Calculated properties

Task: estimate the rVV10 result for HgSbO2 (R-3m) (remark: doubtful: it includes the strain energy of another functional's geometry).
Answer: formation energy -0.8 eV/atom

Task: estimate the DFT-PBEsol result for Bi2InTl (P4/mmm).
Answer: lattice constant a 4.018 Å, lattice constant c 7.243 Å, density 10.47 g/cm³ and mean distance to the nearest neighbour 3.314 Å

Q: What does DFT-PBE give for ordered W0.5Mo1.5N (Pmm2)?
A: The calculated band gap is 0.0 eV.

Task: estimate the MACE-MPA-0 (machine-learned potential) result for Tl3I2Br (P-6m2).
Answer: formation energy -0.9 eV/atom

Task: estimate the TPSS result for Cd2Hg3Se3Te2 (R3m) (remark: doubtful: it includes the strain energy of another functional's geometry).
Answer: formation energy -0.3 eV/atom

Task: estimate the DFT (r2SCAN) result for Ti2LaKO6 (Pmm2) (remark: doubtful).
Answer: hole mass (harmonic mean over directions) 1.387 m_e

Q: What does PET-OMAD-S (machine-learned potential) give for CaZn5 (P6/mmm)?
A: The volume is 17 Å³/atom.

Task: estimate the GW (G0W0 from PBE) result for HfZrO4 (R-3m).
Answer: calculated band gap 4.9 eV